formula & space group & system & theory & remark & result \\
\hline
AgY$_2$ & P4/mmm & keeping the MgY$_2$ lattice & r2SCAN meta-GGA & - & calculated E$_g$ 0.0 eV \\
ScAl$_2$BN$_4$ & Pm & - & r2SCAN meta-GGA & - & average electronic part of the relative permittivity 5.308; isotropically averaged refractive index n(λ → ∞) 2.304 \\
SrScSn & P4/nmm & - & GAM & doubtful: it relaxed to a cell whose proportions differ from the given one's by over 8% & calculated E$_g$ 0.0 eV \\
Be$_2$C$_3$ & Pnnm & - & DD-RSH-CAM+SOC & - & calculated E$_g$ 2.1 eV \\
PbCdSe2 & R3m & - & r²SCAN+rVV10 & - & volume 30 Å3/atom \\
Zr$_3$NbAg$_2$ & P4/mmm & - & DFT (PBEsol) & - & formation energy 0.0 eV/atom \\
BaMn$_2$SbAs & I4mm & - & PBEsol+SOC & not the ground state & net spin moment 0.8 μB per atom \\
ordered In$_{0.5}$Ga$_{0.5}$As & Cm & ε$_{biax}$ = +1.5% in the (001) plane & DFT-LDA & - & elastic strain energy 3.809 meV atom⁻¹; average in-plane normal stress (+ tensile, − compressive) 1.597 GPa \\
tetragonal BaO$_2$ & - & - & AFQMC & - & cohesive energy (E$_{coh}$) 4.564 eV/atom \\
KNaTiF6 & P312 & +3% biaxial strain in the (10-10) plane, other dimensions held & r²SCAN+D3(BJ) & - & average electronic part of the relative permittivity 1.913; isotropically averaged refractive index n(λ → ∞) 1.383 \\
CaPdRuSi$_2$ & I$\bar{4}$m2 & - & DFT (PBEsol) & without LO-TO splitting & top zone-centre optical mode 418 cm-1 \\
CaCuNiP$_2$ & I$\bar{4}$m2 & - & rMS-RPBEl & - & formation energy -0.7 eV/atom \\
CaBi & P6$_3$/mmc & - & r2SCAN meta-GGA & - & volume 35 Å3/atom \\
WTaNbAl$_9$ & Fmm2 & - & MACE-MPA-0 (machine-learned potential) & - & lowest optical phonon frequency at Γ (imaginary shown as negative) 72.17 cm-1 \\
BaCaPbBi & Pmmm & - & rev-vdW-DF2 & - & volume 36 Å3/atom \\
ordered Cd$_{0.75}$Zn$_{0.25}$S & P$\bar{4}$3m & P = 1.5 GPa & DFT (PBEsol) & - & calculated E$_g$ 1.3 eV \\